DFT results

At the HSE level, monoclinic MnPd4Pt (C2/m, no. 12) (biaxially strained by +3% in the (001) plane, cell otherwise fixed) shows a net magnetization of 0.15 μB per atom. At the PET-OMat-S (machine-learned potential) level, orthorhombic Sc3Zn4Si4 (Immm, no. 71) shows a ΔHf of -0.39 eV/atom. According to r²SCAN, orthorhombic WMoO5 (Pmma, no. 51) has a ΔHf of -2.08 eV/atom. At the GGA-PBEsol level, monoclinic PbSn4HgSe6 (P2/m, no. 10) shows a calculated energy gap of 0.00 eV. According to PBEsol+D3, tetragonal ordered LiBr0.5I0.5 (P4/mmm, no. 123) has a ΔHf of -1.84 eV/atom. At the GGA-PBEsol level, trigonal MoSiGe (P3_212, no. 153) ((11-20) plane strained biaxially by -0.75%) shows an energy relative to the unstrained structure of 2.395 meV atom⁻¹ and a mean in-plane stress σ∥ (positive = tensile) of -3.591 GPa. According to r²SCAN, alpha-GaAgO2 (R-3m) has a modulus of rigidity (Hill average) of 48.93 GPa, a Young's modulus (Voigt–Reuss–Hill average) of 133.3 GPa, a C11 of 261.3 GPa, a C12 of 95.09 GPa and a C13 of 80.56 GPa. According to optPBE-vdW, HfPdAg (I4mm) (-1% uniaxial strain along [110]) has a N(E) within ~0.2 eV of EF of 0.398 states/eV per atom, a mean magnitude of the group velocity on the Fermi surface of 5.138 10⁵ m/s, an energy relative to the unstrained structure of 1.245 meV atom⁻¹ and a longitudinal stress in uniaxial tension (+) or compression (−) of -2.169 GPa. At the PET-OMAD-S (machine-learned potential) level, hexagonal LuTaN2 (P6_3/mmc, no. 194) shows a modulus of rigidity (Hill average) of 173.3 GPa, a Young's modulus (Voigt–Reuss–Hill average) of 419.4 GPa, a C11 of 469.2 GPa, a C12 of 146.1 GPa, a C13 of 121.4 GPa and a C33 of 453.3 GPa. According to DD-RSH-CAM, cubic YGaO3 (Pm-3m, no. 221) (in the unit cell of LaGaO3) has a calculated energy gap of 5.05 eV. At the HSE level, rhombohedral LiSc2BiO6 (R3, no. 146) ((0001) plane strained biaxially by -2.25%) shows an average electron effective mass of 0.76 mₑ. According to mBEEF, cubic HfFeCd4 (F-43m, no. 216) (remark: not the ground state) has an atomic volume of 19.9 Å³/atom. According to r²SCAN+D3(BJ), triclinic C5H3ClN2O2 (P1, no. 1) (pressure: 8 GPa) has a first-shell N bond distance (max.) of 1.325 Å and a relative change in volume ΔV/V0 of -21.62 %. At the r²SCAN+rVV10 level, orthorhombic TaCo6Si5 (Cmmm, no. 65) (pressure: 6 GPa) shows a N(E) within ~0.4 eV of EF of 0.627 states/eV per atom. At the MACE-MPA-0 (machine-learned potential) level, trigonal CsInBiH (P3m1, no. 156) ((0001) plane strained biaxially by -2%) shows an energy relative to the unstrained structure of 3.599 meV atom⁻¹ and a mean in-plane stress σ∥ (positive = tensile) of -0.852 GPa. According to GGA-PBEsol, orthorhombic CoPt2 (Immm, no. 71) (moments aligned ↑↑↓↓) has a N(E) within ~0.4 eV of EF of 1.470 states/eV per atom and a largest single-site spin moment (m_max) of 1.772 μ_B.